Computed values

crystal & space group & theory & remark & volume [Å³ per atom] \\
\hline
SrCuO6I & P312 & PBEsol & - & 13.6 \\
Rb2Pt & Fm-3m & r2SCAN & doubtful: two programs disagree under PBEsol & 40.6 \\